First-principles data

Task: estimate the r2SCAN+rVV10 result for the etch step I(g) → I (on the site's own Ge), with none of the surface's bonds parted (the first reaction of I• near the Ge-Ge back bond of (*Ge)3GeI) on Ge(111) with one H bonded to every outermost Ge atom (lateral cell area of 1.25 nm²) (remark: its electronic state is in doubt; the saddle may be that of another motion).
Answer: zero-point vibrational energy correction to the barrier from the adsorbed state -0.01 eV